First-principles data

At the r2SCAN+rVV10//rev-vdW-DF2 level, the CH adsorbate on the silicon-terminated (10-12) face of NbSi2 already covered by 3.9 additional silicon atoms per square nanometer (supercell area of 1.53 nm²) (remark: the same calculation in rev-vdW-DF2 missed its lab check on clean surfaces; the surface itself rearranges; an adsorbed state may be short-lived; the search may have missed a lower arrangement of the layer) shows a formation energy (against CH4(g) and H2(g)) of 1.02 eV and a change in adsorption energy from the clean surface (positive if weaker) of 0.23 eV.